Within r²SCAN+rVV10, Rb2KAu3Sb2 (space group R-3m, No. 166) is found to have a magnetic moment of 0.00 μB per atom.
LiAgNb2O6 (space group R-3) was studied in at 0 K, the Pockels tensor, where its largest clamped Pockels coefficient r equals 0.00 pm/V, its largest clamped n³r over the permittivity along the field equals 0.00 pm/V and its clamped n³r in the best direction equals 0.0 pm/V.
Within HSE06, TaI2BrF6 (space group P1) is found to have a calculated least direct gap of 2.70 eV.
NaGeI3 (space group Cmc21, No. 36) was studied in r²SCAN+rVV10, where its formation energy equals -0.73 eV per atom.